Calculated properties

Compound	Symmetry	Functional	Result
InGa5Al2As8	R3m	r2SCAN meta-GGA	lattice constant a 4.047 Å; lattice constant c 79.46 Å; density 4.936 g/cm³; mean distance to the nearest neighbour 2.463 Å
CoBi2O6	P-31m	r2SCAN meta-GGA	lattice constant a 5.454 Å; lattice constant c 4.386 Å; density 8.418 g/cm³